{"formula": "clean Si0.5Ge0.5(100)-p(2×2) with buckled dimers", "case": "surface Si atom (bonded to 3 Ge, and to C of the adsorbate; 0.4 Å below the adsorbate-free surface's top heavy atom) beside reacted AlEt3 (split into C4H10Al (on Ge) and C2H5 (on Si)), adsorbate coverage of 0.82 per nm²", "xc": "r2SCAN+rVV10", "remark": "one random arrangement of the alloy; other products may be lower", "shortest Si–Ge bond [Å]": 2.40, "distance from Si to its farthest bonded Ge neighbor [Å]": 2.44, "Si–C bond length to the adsorbate [Å]": 1.89}